First-principles data

| Compound | Space group | System | Method | Result |
|---|---|---|---|---|
| HfMoTi2N4 | Pmm2 | - | DFT-r2SCAN | formation energy -1.5 eV/atom |
| Nb2MoZn | P4/mmm | - | DFT-r2SCAN | resistivity times mean free path, ρλ (along c) 18.93 10⁻¹⁶ Ω m² |
| NaLa2TaO6 | P21/c | - | DFT-r2SCAN | volume 14 Å³/atom |
| KCaCoH6 | F-43m | - | DFT-PBEsol | Poisson's ratio (Hill average) 0.279; longitudinal speed of sound in a polycrystal 5.279 km/s; transverse speed of sound in a polycrystal 2.922 km/s; elastic Debye temperature 440.8 K |
| HfTiN | Cmmm | - | DFT-r2SCAN | density of states within about 0.4 eV of the Fermi level 0.439 states/eV per atom; highest zone-centre vibration of the computed cell 597.8 cm⁻¹; energy of mixing from Ti2N and Hf2N in the P42/mnm structure 10.18 meV/atom |
| Nb2W3C2N3 | P3m1 | - | DFT-HSE06 | formation energy -0.5 eV/atom |
| LiPdP | F-43m | - | DFT-r2SCAN | density of states within about 0.2 eV of the Fermi level 0.507 states/eV per atom; mean Fermi velocity 7.431 10⁵ m/s; Drude plasma energy (mean over directions) 7.248 eV; resistivity times mean free path, ρλ (mean over directions) 7.344 10⁻¹⁶ Ω m² |
| 1T-vanadium disulfide | P-3m1 | +2.25% shear deformation between [11-20] and [0001] | optB86b-vdW | magnetic moment 0.2 μB/atom |